Calculated properties

* Cs<sub>2</sub>Co<sub>3</sub>F<sub>8</sub> (C2/m): r2SCAN+U mean atomic volume 17.8 Å³ per atom
* C12H20N2O2 (P-1): r2SCAN+rVV10 ΔE(VB1–VB2) 0.15 eV
* K<sub>2</sub>FeO<sub>3</sub> (C2/c): hybrid DFT (HSE06) maximum absolute local magnetic moment on Fe (atomic-sphere integration) 3.10 μ_B, maximum absolute local magnetic moment on O (atomic-sphere integration) 0.25 μ_B
* C24H23BrO3 (P1): r2SCAN+rVV10 mean Bader charge on carbon atoms 0.11 e, mean Bader charge on hydrogen atoms 0.05 e, mean Bader charge on oxygen atoms -1.18 e, mean Bader charge on bromine atoms -0.14 e
* BaCaPCl (R3m): r2SCAN+rVV10 distance between the nearest calcium and phosphorus atoms 2.87 Å, distance between the nearest barium and phosphorus atoms 3.10 Å, distance between the nearest calcium and chlorine atoms 3.14 Å
* Li<sub>2</sub>SrTa<sub>2</sub>O<sub>7</sub> (I4/mmm): DFT (r2SCAN) C<sub>11</sub> 371 GPa, C<sub>12</sub> 94.8 GPa, C<sub>13</sub> 67.0 GPa, C<sub>33</sub> 103 GPa, C<sub>44</sub> 86.0 GPa, C<sub>66</sub> 92.6 GPa
* CsCl-type TaW: DFT (r2SCAN) unscreened Drude plasma frequency ħω_p 8.06 eV, plasmonic figure of merit −ε′/ε″ at 633 nm 0.22, solar absorptance of an opaque sample 36 %, luminous transmittance T<sub>lum</sub> for a 10 nm thin film 29 %, mean ε2 over 800–2500 nm (interband only, no Drude term) 19
* ZnIn<sub>2</sub>Te<sub>2</sub>S<sub>2</sub> (P1): r2SCAN+rVV10 V<sub>zz</sub>(Zn) -1.60 ×10²¹ V/m², (V<sub>xx</sub> − V<sub>yy</sub>)/V<sub>zz</sub> at the Zn site 0.96, magnitude of e²qQ/h at the Zn site 4.71 MHz, highest zero-field quadrupole resonance frequency of the Zn nuclei 1.25 MHz